DFT results

[SevenNet-l3i5 (machine-learned potential)] CoMnLa2SiGe (Pm, #6), m/n superlattice, m = 2, n = 2: bulk modulus = 54 GPa
[MACE-MPA-0 (machine-learned potential)] NbTaLiNaO6 (R3, #146), m/n superlattice, m = 1, n = 1: bulk modulus = 98 GPa
[SevenNet-l3i5 (machine-learned potential)] ordered Sn0.25Si0.375Ge0.375 (Pm, #6), m/n superlattice, m = 1, n = 1: bulk modulus = 62 GPa
[PET-MAD-S 1.6 (machine-learned potential)] ZnSrNF (P4/nmm, #129): bulk modulus = 85 GPa
[Stillinger-Weber (force field)] ZnHgTeSe (R3m, #160): bulk modulus = 56 GPa
[GFN1-xTB (tight binding)] CdPb3Te2Se2 (Cm, #8), m/n superlattice, m = 1, n = 1: bulk modulus = 72 GPa
[PET-OMat-S (machine-learned potential)] WMoGe2Si2 (Cmm2, #35), m/n superlattice, m = 2, n = 2: bulk modulus = 183 GPa
[PET-OMAD-S (machine-learned potential)] GaAlAsSb (Pm, #6), m/n superlattice, m = 1, n = 1: bulk modulus = 55 GPa